{"compound": "Y2CoPt", "space_group": "Pmc21, no. 26", "method": "r2SCAN meta-GGA", "Drude plasma energy ħΩ_p [eV]": 1.60, "Fermi velocity v_F (rms) [×10⁵ m/s]": 1.88, "ρ·λ [×10⁻¹⁶ Ω m²]": 39.9, "minimum plasma energy ħω_p [eV]": 1.16, "highest plasma frequency ω_p in any direction [eV]": 2.13, "ρλ along the most favorable axis [×10⁻¹⁶ Ω m²]": 22.9}
{"compound": "ordered SrZn2In1.5Al0.5", "space_group": "P-4m2, no. 115", "method": "r2SCAN meta-GGA", "Drude plasma energy ħΩ_p [eV]": 5.55, "Fermi velocity v_F (rms) [×10⁵ m/s]": 8.83, "ρ·λ [×10⁻¹⁶ Ω m²]": 14.6, "minimum plasma energy ħω_p [eV]": 5.04, "highest plasma frequency ω_p in any direction [eV]": 5.78, "ρλ along the most favorable axis [×10⁻¹⁶ Ω m²]": 13.2}
{"compound": "Ni8Ge2B3", "space_group": "Pmmn, no. 59", "method": "r2SCAN meta-GGA", "Drude plasma energy ħΩ_p [eV]": 2.80, "Fermi velocity v_F (rms) [×10⁵ m/s]": 3.54, "ρ·λ [×10⁻¹⁶ Ω m²]": 23.5, "minimum plasma energy ħω_p [eV]": 2.51, "highest plasma frequency ω_p in any direction [eV]": 3.05, "ρλ along the most favorable axis [×10⁻¹⁶ Ω m²]": 19.7}
{"compound": "CuZnAl", "space_group": "P21/m, no. 11", "method": "r2SCAN meta-GGA", "Drude plasma energy ħΩ_p [eV]": 4.83, "Fermi velocity v_F (rms) [×10⁵ m/s]": 9.32, "ρ·λ [×10⁻¹⁶ Ω m²]": 21.5, "minimum plasma energy ħω_p [eV]": 3.37, "highest plasma frequency ω_p in any direction [eV]": 5.80, "ρλ along the most favorable axis [×10⁻¹⁶ Ω m²]": 15.7}
{"compound": "Dy2CoGe2", "space_group": "C2/m, no. 12", "method": "r2SCAN meta-GGA", "Drude plasma energy ħΩ_p [eV]": 1.56, "Fermi velocity v_F (rms) [×10⁵ m/s]": 2.03, "ρ·λ [×10⁻¹⁶ Ω m²]": 46.1, "minimum plasma energy ħω_p [eV]": 1.14, "highest plasma frequency ω_p in any direction [eV]": 1.96, "ρλ along the most favorable axis [×10⁻¹⁶ Ω m²]": 30.4}
{"compound": "TaPd4Au4", "space_group": "I4/mmm, no. 139", "method": "r2SCAN meta-GGA", "Drude plasma energy ħΩ_p [eV]": 3.98, "Fermi velocity v_F (rms) [×10⁵ m/s]": 5.74, "ρ·λ [×10⁻¹⁶ Ω m²]": 20.3, "minimum plasma energy ħω_p [eV]": 3.90, "highest plasma frequency ω_p in any direction [eV]": 4.14, "ρλ along the most favorable axis [×10⁻¹⁶ Ω m²]": 19.7}
{"compound": "Ca2MgPd4As3", "space_group": "P-4m2, no. 115", "method": "r2SCAN meta-GGA", "Drude plasma energy ħΩ_p [eV]": 3.67, "Fermi velocity v_F (rms) [×10⁵ m/s]": 4.54, "ρ·λ [×10⁻¹⁶ Ω m²]": 17.2, "minimum plasma energy ħω_p [eV]": 3.61, "highest plasma frequency ω_p in any direction [eV]": 3.78, "ρλ along the most favorable axis [×10⁻¹⁶ Ω m²]": 16.4}
{"compound": "Ca3NiAl3Ge2", "space_group": "P-62m, no. 189", "method": "r2SCAN meta-GGA", "Drude plasma energy ħΩ_p [eV]": 3.28, "Fermi velocity v_F (rms) [×10⁵ m/s]": 5.00, "ρ·λ [×10⁻¹⁶ Ω m²]": 25.4, "minimum plasma energy ħω_p [eV]": 2.80, "highest plasma frequency ω_p in any direction [eV]": 3.50, "ρλ along the most favorable axis [×10⁻¹⁶ Ω m²]": 23.6}